Formula; Space group; Case; Functional; Remark; Surface energy [J/m²]
HfZrCSi(110) slab; P4/mmm; d_slab = 7.5 Å; DFT (PBEsol); -; 1.14
Zr₅Mo(101) slab; P4/mmm; d_slab = 9.5 Å; DFT (PBEsol); -; 1.97
MgCN₂(110) slab; I4̄2d; d_slab = 12.6 Å; HSE06 hybrid DFT; doubtful: the cells may differ in a second way, such as a distortion that only some of them made, so their differences needn't come from the stated change; 0.38
Ca₂CuO₃(100) slab; Immm; d_slab = 4.8 Å; SevenNet-0 (machine-learned potential); -; 1.50